First-principles data

| crystal | space group | system | method | calculated E_gap [eV] |
|---|---|---|---|---|
| B3Sb2As | Imm2, #44 | - | PBEsol+D3(BJ) | 0.64 |
| Ru2Ge | P63/mmc, #194 | pressurized to 4.5 GPa | BLYP | 0.00 |